Relaxed structures from a DFT study of the reaction Rh(EtCp)(chd)* + O* → Rh(chd)* + cyclo[C(CH2CH3)(O)CHCHCHCH]* on Rh(211) precovered with 7.9 O per nm²

They can include metastable forms and reference structures, such as a clean host or a free molecule. Learned potentials proposed many of the starting structures, and made any amorphous part.

A slab (O14Rh120), relaxed in rev-vdW-DF2 with the first 60 atoms held:
134
Lattice="13.4753 0 0 -2.6951 13.2031 0 0 0 27.5" pbc="T T F"
Rh 6.738 0 6
Rh -0.27 1.32 6
Rh 6.199 2.641 6
Rh -0.808 3.961 6
Rh 5.66 5.281 6
Rh -1.347 6.601 6
Rh 5.121 7.922 6
Rh -1.887 9.242 6
Rh 4.582 10.562 6
Rh -2.426 11.883 6
Rh 2.156 0.44 6.778
Rh 8.624 1.76 6.778
Rh 1.617 3.081 6.778
Rh 8.085 4.401 6.778
Rh 1.078 5.721 6.778
Rh 7.546 7.042 6.778
Rh 0.539 8.362 6.778
Rh 7.007 9.682 6.778
Rh 0 11.002 6.778
Rh 6.468 12.323 6.778
Rh 11.05 0.88 7.556
Rh 4.043 2.2 7.556
Rh 10.511 3.521 7.556
Rh 3.504 4.841 7.556
Rh 9.972 6.161 7.556
Rh 2.965 7.482 7.556
Rh 9.433 8.802 7.556
Rh 2.426 10.122 7.556
Rh 8.894 11.443 7.556
Rh 1.887 12.763 7.556
Rh 0 0 8.334
Rh 6.468 1.32 8.334
Rh -0.539 2.641 8.334
Rh 5.929 3.961 8.334
Rh -1.078 5.281 8.334
Rh 5.39 6.601 8.334
Rh -1.617 7.922 8.334
Rh 4.851 9.242 8.334
Rh -2.156 10.562 8.334
Rh 4.312 11.883 8.334
Rh 8.894 0.44 9.112
Rh 1.887 1.76 9.112
Rh 8.355 3.081 9.112
Rh 1.347 4.401 9.112
Rh 7.816 5.721 9.112
Rh 0.808 7.042 9.112
Rh 7.277 8.362 9.112
Rh 0.27 9.682 9.112
Rh 6.738 11.002 9.112
Rh -0.269 12.323 9.112
Rh 4.312 0.88 9.89
Rh 10.78 2.2 9.89
Rh 3.773 3.521 9.89
Rh 10.241 4.841 9.89
Rh 3.234 6.161 9.89
Rh 9.702 7.482 9.89
Rh 2.695 8.802 9.89
Rh 9.163 10.122 9.89
Rh 2.156 11.443 9.89
Rh 8.624 12.763 9.89
Rh 13.201 1.333 10.638
Rh 6.191 2.626 10.629
Rh 5.639 5.274 10.625
Rh 12.106 6.611 10.643
Rh 5.119 7.919 10.644
Rh 11.04 11.892 10.647
Rh 4.04 13.185 10.64
Rh 12.643 3.981 10.666
Rh 11.572 9.271 10.669
Rh 4.588 10.55 10.654
Rh 2.159 0.436 11.379
Rh 8.607 1.728 11.441
Rh 1.597 3.082 11.392
Rh 8.064 4.38 11.398
Rh 1.027 5.739 11.441
Rh 7.522 7.035 11.419
Rh 0.53 8.37 11.404
Rh 7.013 9.689 11.432
Rh 6.469 12.309 11.403
Rh -0.036 11.003 11.49
Rh 11.056 0.868 12.166
Rh 4.04 2.188 12.169
Rh 10.501 3.489 12.155
Rh 3.493 4.824 12.175
Rh 9.952 6.139 12.169
Rh 2.965 7.477 12.159
Rh 9.421 8.791 12.183
Rh 2.444 10.117 12.173
Rh 8.868 11.438 12.2
Rh 1.878 12.771 12.179
Rh 13.427 0.099 12.996
Rh 6.439 1.291 12.967
Rh 12.911 2.71 13.008
Rh 5.927 3.94 12.972
Rh 5.382 6.529 12.987
Rh 11.83 7.985 12.959
Rh 4.819 9.184 13.03
Rh 4.271 11.855 13.021
Rh 12.374 5.334 13.119
Rh 11.292 10.659 13.109
Rh 1.884 1.877 13.75
Rh 8.243 3.012 13.739
Rh 1.372 4.386 13.7
Rh 7.764 5.631 13.668
Rh 8.873 0.383 13.791
Rh 7.226 8.202 13.811
Rh -0.265 12.419 13.834
Rh 0.842 7.022 13.859
Rh 0.255 9.774 13.861
Rh 6.7 10.893 14.233
Rh 10.848 2.126 14.49
Rh 3.814 3.621 14.511
Rh 3.305 6.105 14.453
Rh 2.737 8.809 14.546
Rh 2.215 11.476 14.519
O 1.034 0.4 14.647
Rh 10.157 4.65 14.587
Rh 9.86 7.218 14.59
O -0.597 8.172 14.602
Rh 4.478 1.03 14.651
O 5.774 9.224 14.737
Rh 9.232 9.83 14.696
O 5.221 12.118 14.712
Rh 8.847 12.625 14.679
O 11.437 6.034 14.844
O 10.49 11.298 14.823
O 10.16 0.553 15.375
O 9.297 3.149 15.394
O 8.423 8.204 15.403
O 0.953 12.699 15.443
O 2.109 7.158 15.504
O 1.462 9.958 15.504
O 8.028 11.094 15.702
O 4.676 2.553 15.762
